First-principles data

Q: What does DFT-HSE06 give for a Cl dopant on an O site next to a Ge dopant on a Zr site in m-zirconium(IV) oxide (charge 0, spin 1/2, on the O site with 3 Zr at a mean 2.09 Å, about C1 symmetry, nucleus: O with 1 Ge at 1.99 Å and 2 Zr at 2.09 Å, 1.99 Å from the atom with the most spin) (remark: this charge is never the stable one)?
A: The a_iso(¹⁷O) is -21.1 MHz, the anisotropic ¹⁷O hyperfine coupling constant b (A∥ = a + 2b) is -8.17 MHz, the nuclear quadrupole coupling constant of ¹⁷O is -2.77 MHz, the asymmetry parameter of the electric-field-gradient (EFG) tensor is 0.88, the net unpaired spin inside the atomic Voronoi polyhedron is 0.052 electrons and the site-projected net spin of s character (PAW sphere) is 0.003 electrons.

Q: What does r²SCAN on HSE06 geometries give for Cu on Zn's site next to S on O's site in wurtzite ZnO [P63mc] (charge +1, spin 1, about Cs symmetry, nucleus: O with 1 Cu at 1.90 Å and 3 Zn at 2.02 to 2.03 Å, 1.9 Å from the atom with the most spin) (remark: another electronic state than HSE06's; in a test radical the isotropic part was over 25% off the all-electron value)?
A: The a_iso(¹⁷O) is -26.7 MHz and the anisotropic ¹⁷O hyperfine coupling constant b (A∥ = a + 2b) is -16.3 MHz.